At the LDA on r2SCAN+rVV10 geometries level, a free-standing (110) film of 4 cation layers cut from rutile (P42/mnm) TiO2 (2×1 cell, with 5 H2O taken up on each face per 38 Å² cell) (remark: not checked against measurements; these methods wrongly put other TiO2 phases below rutile) shows a total energy referenced to the bulk P42/mnm rutile phase and isolated H₂O molecules (T = 0 K) of -477.7 meV per cation.